First-principles data

At the DFT (r2SCAN) level, a neutral vacancy on the Co sublattice (site 1 of 2) in NbW2MoCo8 (P-4m2, no. 115) (24-atom cell) shows a density of states within about 0.4 eV of the Fermi level of 1.068 states/eV per atom, a spin polarisation near the Fermi level of -25.75 %, a net spin moment of the cell of 28.76 μB and a largest spin moment on one atom of 1.923 μB.